1. amorphous SiO2 surface with an OH density of 4.1 nm⁻², reaction O-H* + SiH3(NiPr2) → O-SiH2(NiPr2)* + H2 (SiH3(NiPr2) = (diisopropylamino)silane), 1.45 nm² supercell: ωB97M-V//r2SCAN+rVV10 (remark: r2SCAN+rVV10 missed its lab check on barriers; one patch of a glass that a learned potential made; the slab has a lower form) transition-state energy referenced to the reactants at infinite separation 0.58 eV
2. amorphous Al2O3 with 7.2 OH per nm², reaction O-[C4H12NSi]* + Ru(EtCp)2 → O-Ru(EtCp)* + [C4H12NSi]EtCp (Ru(EtCp)2 = bis(ethylcyclopentadienyl)ruthenium) at a full inhibitor layer of bis(dimethylamino)dimethylsilane (bound by SiMe2(NMe2)2 + H* → SiC4H12N* + C2H7N; 1.8 per nm²), 1.11 nm² cell: ωB97M-V//r2SCAN+rVV10 (remark: not checked against measurements; from a constrained structure, not a true saddle; one patch of a glass that a learned potential made; the slab has a lower form) transition-state energy referenced to the reactants at infinite separation 5.47 eV, transition-state energy relative to the adsorbed state 6.28 eV
3. bare (110) face of tungsten, reaction AlEt3 → AlEt2* + Et* (AlEt3 = triethylaluminium) at a full inhibitor layer of (dimethylamino)trimethylsilane (bound by SiMe3(NMe2) → SiC5H14N* + ½ H2; 2.0 per nm²), 1.48 nm² supercell: rev-vdW-DF2//r2SCAN+rVV10 (remark: not checked against measurements; the top may be a constrained point on the way into the layer) transition-state energy referenced to the reactants at infinite separation 0.13 eV, ΔETS, inhibited minus uninhibited surface, each at its best site 2.39 eV
4. amorphous HfO2 surface with an OH density of 6.7 nm⁻², reaction O-[C3H9Si]* + MoCl5 → O-MoCl4* + [C3H9Si]Cl at a full inhibitor layer of (dimethylamino)trimethylsilane (bound by SiMe3(NMe2) + H* → SiC3H9* + C2H7N; 2.5 per nm²), 1.19 nm² supercell: optB88-vdW//r2SCAN+rVV10 (remark: not checked against measurements; an unconfirmed saddle; one patch of a glass that a learned potential made; other bonds change too) transition-state energy referenced to the reactants at infinite separation 0.61 eV, transition-state energy relative to the adsorbed state 1.53 eV
5. bare TiN(100), reaction [C2H2N3]* + Ru(tmm)(CO)3 → [C2H2N3]Ru(tmm)(CO)2* + CO (Ru(tmm)(CO)3 = tricarbonyl(trimethylenemethane)ruthenium) at a full inhibitor layer of 1,2,4-triazole (bound by triazole → C2H2N3* + ½ H2; 5.6 per nm²), 1.78 nm² cell: r2SCAN+rVV10 (remark: not checked against measurements; its electronic state is in doubt) transition-state energy referenced to the reactants at infinite separation 0.66 eV, transition-state energy relative to the adsorbed state 1.31 eV
6. bare Ru(0001), reaction Ru(tmm)(CO)3 → C7H5O3Ru* + H* (by C-H scission; Ru(tmm)(CO)3 = tricarbonyl(trimethylenemethane)ruthenium) at a full inhibitor layer of ethanethiol (bound by EtSH → C2H5S* + ½ H2; 6.3 per nm²), less one molecule per cell,, 1.57 nm² cell: rev-vdW-DF2//r2SCAN+rVV10 (remark: not checked against measurements; an unconfirmed saddle; the inhibitors move aside, over an unknown barrier) transition-state energy referenced to the reactants at infinite separation 1.84 eV, transition-state energy relative to the adsorbed state 2.22 eV, ΔETS, inhibited minus uninhibited surface, each at its best site 4.88 eV
7. SiN:H (Si-rich, amorphous, H content 13 at.%, model Si52N56H16), reaction Si-Si + HF → Si-F + H-Si of one molecule with one Si-Si bond, at one 2.44 Å bond picked for a low product, with the attacked Si bonded to 3 N and 1 Si, and the leaving Si to 3 N and 1 Si at angles of 90°, 114° and 119° to the bond: r2SCAN+rVV10 (remark: barely checked against measurements; the glass is a bond-switching model; probably about 0.2 eV too low, to judge by coupled cluster on molecules; the highest of 2 saddles; a higher saddle may lie on the way) transition-state energy relative to the gas-phase molecule and pristine glass 1.28 eV, activation energy relative to the molecule's lowest-energy state next to the bond 0.51 eV
8. a-Si3N4 with an areal density of 4.3 per nm² for NH2 and 4.3 per nm² for NH, reaction N-H* + Ru(EtCp)2 → N-Ru(EtCp)* + EtCpH (Ru(EtCp)2 = bis(ethylcyclopentadienyl)ruthenium) at a full inhibitor layer of CF3COOH (bound by CF3COOH + NH2* → C2O2F3* + NH3; 3.4 per nm²), less one molecule per cell,, 1.16 nm² supercell: r2SCAN+rVV10 (remark: not checked against measurements; its edge-sharing tetrahedra may be unusually reactive; one patch of a glass that a learned potential made; the slab has a lower form) transition-state energy referenced to the reactants at infinite separation 2.10 eV, transition-state energy relative to the adsorbed state 3.01 eV, ΔETS, inhibited minus uninhibited surface, each at its best site 0.49 eV, ΔEr for forming the adsorbed products from the non-interacting reactants 1.41 eV, overall energy change of reaction from isolated reactants to isolated products 2.47 eV
9. bare (111) face of copper, reaction Ru(dmbd)(CO)3 → Ru(dmbd)(CO)2* + CO* (Ru(dmbd)(CO)3 = tricarbonyl(2,3-dimethylbutadiene)ruthenium) at a full inhibitor layer of acetylacetone (enol) (bound by Hacac → C5H7O2* + ½ H2; 2.7 per nm²), 1.48 nm² supercell: optB88-vdW//r2SCAN+rVV10 (remark: not checked against measurements; the inhibitors move aside, over an unknown barrier) transition-state energy referenced to the reactants at infinite separation 0.70 eV, transition-state energy relative to the adsorbed state 1.37 eV, ΔEr for forming the adsorbed products from the non-interacting reactants 0.62 eV
10. OH-terminated a-WO3 (4.1 OH/nm²) as a model for tungsten native oxide, reaction [C4H9O3P]H* + Ru(EtCp)2 → [C4H9O3P]Ru(EtCp)* + EtCpH (Ru(EtCp)2 = bis(ethylcyclopentadienyl)ruthenium) at a full inhibitor layer of butylphosphonic acid (bound by BuPO3H2 + OH* → PC4H10O3* + H2O; 1.4 per nm²), less one molecule per cell,, 1.46 nm² supercell: optB88-vdW//r2SCAN+rVV10 (remark: not checked against measurements; one patch of a glass that a learned potential made) transition-state energy referenced to the reactants at infinite separation 0.70 eV, transition-state energy relative to the adsorbed state 2.34 eV, ΔEr for forming the adsorbed products from the non-interacting reactants -0.49 eV, overall energy change of reaction from isolated reactants to isolated products 1.64 eV
11. Cu2O(100) with 5.6 bridging OH/nm² (model of native copper oxide), reaction O-H* + HfCl4 → O-HfCl3* + HCl at a full inhibitor layer of (dimethylamino)trimethylsilane (bound by SiMe3(NMe2) + H* → SiC3H9* + C2H7N; 2.8 per nm²), less one molecule per cell,, 1.43 nm² supercell: HSE06-D3(BJ)//r2SCAN+rVV10 (remark: not checked against measurements) transition-state energy referenced to the reactants at infinite separation -0.71 eV, transition-state energy relative to the adsorbed state 1.00 eV, ΔETS, inhibited minus uninhibited surface, each at its best site 0.22 eV, ΔEr for forming the adsorbed products from the non-interacting reactants -0.85 eV, overall energy change of reaction from isolated reactants to isolated products -0.71 eV
12. amorphous InGaZnO4 surface with an OH density of 6.9 nm⁻², reaction O-[C3H9Si]* + Hf(NMe2)4 → O-Hf(NMe2)3* + [C3H9Si]NMe2 (Hf(NMe2)4 = tetrakis(dimethylamido)hafnium) at a full inhibitor layer of (dimethylamino)trimethylsilane (bound by SiMe3(NMe2) + H* → SiC3H9* + C2H7N; 3.4 per nm²), 1.16 nm² supercell: r2SCAN+rVV10 (remark: not checked against measurements; from a constrained structure, not a true saddle; one patch of a glass that a learned potential made; the slab has a lower form) transition-state energy referenced to the reactants at infinite separation 2.03 eV, transition-state energy relative to the adsorbed state 2.64 eV
13. hydroxylated monoclinic ZrO2(-111), with 4.5 bridging OH per nm², reaction O-H* + Ru(tmm)(CO)3 → O-Ru(CO)3(tmm·H)* (Ru(tmm)(CO)3 = tricarbonyl(trimethylenemethane)ruthenium) at a full inhibitor layer of butylphosphonic acid (bound by BuPO3H2 + OH* → PC4H10O3* + H2O; 4.5 per nm²), less one molecule per cell,, 1.33 nm² cell: r2SCAN+rVV10 (remark: not checked against measurements; a higher saddle may lie on the way; from a constrained structure, not a true saddle; the reference layer relaxed to a lower form; the true top may be higher) transition-state energy referenced to the reactants at infinite separation 2.55 eV, transition-state energy relative to the adsorbed state 3.14 eV, ΔETS, inhibited minus uninhibited surface, each at its best site 2.32 eV
14. bare Mo(110), reaction Mo(C6H6)2 → C12H11Mo* + H* (by C-H scission) at a full inhibitor layer of (dimethylamino)trimethylsilane (bound by SiMe3(NMe2) → SiC5H14N* + ½ H2; 2.0 per nm²), 1.54 nm² cell: optB88-vdW//r2SCAN+rVV10 (remark: not checked against measurements; a structure isn't fully relaxed; an unconfirmed saddle; the inhibitors move aside, over an unknown barrier) transition-state energy referenced to the reactants at infinite separation 0.54 eV, ΔETS, inhibited minus uninhibited surface, each at its best site 3.16 eV
15. Hf2Si2O5N2 with an amorphous structure, reaction Hf-N + NH3 → Hf-NH2 + H-N of one molecule with one Hf-N bond, at one 2.01 Å bond picked for a low transition state and for a low product, with the attacked Hf bonded to 4 O and 2 N, and the leaving N to 2 Si and 1 Hf at angles of 121° and 138° to the bond: r2SCAN+rVV10 (remark: barely checked against measurements; a learned potential made the glass; other bonds change too; probably about 0.2 eV too low, to judge by coupled cluster on molecules; the search is unsure in glasses with a metal; the attacked bond doesn't fully break; a higher saddle may lie on the way) transition-state energy relative to the gas-phase molecule and pristine glass -0.31 eV
16. bare (0001) face of cobalt, reaction Hf(NMe2)4 → C8H23HfN4* + H* (by C-H scission; Hf(NMe2)4 = tetrakis(dimethylamido)hafnium) at a full inhibitor layer of butanethiol (bound by BuSH → C4H9S* + ½ H2; 6.1 per nm²), less one molecule per cell,, 1.47 nm² supercell: optB88-vdW//r2SCAN+rVV10 (remark: not checked against measurements; a surface atom is drawn up, over an unknown barrier; from a constrained structure, not a true saddle) transition-state energy referenced to the reactants at infinite separation 2.62 eV, transition-state energy relative to the adsorbed state 3.43 eV
17. HfSiO4 with an amorphous structure, reaction Hf-O + H2 → Hf-H + H-O of one molecule with one Hf-O bond, lowest identified by screening such bonds: rev-vdW-DF2 on r2SCAN+rVV10 geometries (remark: barely checked against measurements; a learned potential made the glass; probably about 0.2 eV too low, to judge by coupled cluster on molecules; the search is unsure in glasses with a metal; the attacked bond doesn't fully break) transition-state energy relative to the gas-phase molecule and pristine glass 1.00 eV
18. clean Si(001)-2×1, reaction NH3(g) → NH2* + H* (dissociative adsorption; NH2 goes to the Si atom and H to the Ge atom) at neighbouring atoms of two dimers in one row (bare Si and bare Ge), 2.36 nm² cell: RPBE//r2SCAN+rVV10 (remark: r2SCAN+rVV10 missed its lab check on barriers; a state with two lone dangling bonds may have a lower, spin-polarized form) apparent barrier referenced to separated reactants 0.05 eV, ΔE‡_rev 0.94 eV
19. amorphous fluorinated silicon oxide (SiOF) with 7 at.% fluorine (simulation cell Si36F8O68), reaction Si-O + HF → Si-F + H-O of one molecule with one Si-O bond, one representative site, d(Si–O) = 1.62 Å, ∠Si–O–Si = 142°, attacked Si bound to 4 O, leaving O to 2 Si: PBE0-D3(BJ) on r2SCAN+rVV10 geometries (remark: barely checked against measurements; the glass is a bond-switching model; probably about 0.2 eV too low, to judge by coupled cluster on molecules) transition-state energy relative to the gas-phase molecule and pristine glass 1.10 eV, activation energy relative to the molecule's lowest-energy state next to the bond 1.51 eV
20. Si22C22O33H66 supercell representing low-k OSG (SiCOH) with one terminal methyl per Si, reaction Si-CH3 + H2O → Si-OH + CH4 of one molecule with one Si-CH3 bond, one bond chosen as representative, 1.84 Å long, coordination 3 O + 1 C at the attacked Si and 3 H + 1 Si at the leaving C, angles to the bond at that C 109°, 112°, 112°: r2SCAN on r2SCAN+rVV10 geometries (remark: barely checked against measurements; the glass is a bond-switching model; probably about 0.2 eV too low, to judge by coupled cluster on molecules) transition-state energy relative to the gas-phase molecule and pristine glass 1.91 eV, activation energy relative to the molecule's lowest-energy state next to the bond 2.05 eV
21. NH2/NH3-terminated AlN(0001), with NH2 on 3/4 and NH3 on 1/4 of the topmost Al atoms, reaction N-H* + MoO2Br2 → N-MoOBr2(OH)*, 1.00 nm² supercell: rev-vdW-DF2//r2SCAN+rVV10 (remark: r2SCAN+rVV10 missed its lab check on barriers; a lower path may exist; a proton moves first, over the path's highest saddle; other bonds change too; the polar slab has an unscreened field) transition-state energy (relative to the separated reactants, after a proton's move) -0.42 eV
22. organosilicate glass (SiCOH) with CH3/Si = 2/3 (Si27C18O45H54 model), reaction Si-CH3 + H2 → Si-H + CH4 of one molecule with one Si-CH3 bond, lowest identified by screening such bonds: rev-vdW-DF2 on r2SCAN+rVV10 geometries (remark: barely checked against measurements; the glass is a bond-switching model; probably about 0.2 eV too low, to judge by coupled cluster on molecules) transition-state energy relative to the gas-phase molecule and pristine glass 2.80 eV
23. a-SiCN:H (39 at.% H, Si36N22C28H54), reaction Si-N + HF → Si-F + H-N of one molecule with one Si-N bond, at one representative 1.72 Å Si–N bond, attacked Si coordinated by 3 N and 1 C, leaving N by 1 H and 2 Si at 118° and 128° to that bond: rev-vdW-DF2 on r2SCAN+rVV10 geometries (remark: barely checked against measurements; the glass is a bond-switching model; other bonds change too; probably about 0.2 eV too low, to judge by coupled cluster on molecules; the highest of 3 saddles; a higher saddle may lie on the way) transition-state energy relative to the gas-phase molecule and pristine glass 0.64 eV, activation energy relative to the molecule's lowest-energy state next to the bond 0.96 eV
24. amorphous TiO2 surface with an OH density of 4.1 nm⁻², reaction O-[C5H13O2Si]* + HfCl4 → O-HfCl3* + [C5H13O2Si]Cl* at a full inhibitor layer of trimethoxy(propyl)silane (bound by Si(nPr)(OMe)3 + H* → SiC5H13O2* + CH4O; 2.0 per nm²), 1.46 nm² supercell: ωB97M-V//r2SCAN+rVV10 (remark: not checked against measurements; one patch of a glass that a learned potential made; the top may be a constrained point on the way into the layer) transition-state energy referenced to the reactants at infinite separation -0.60 eV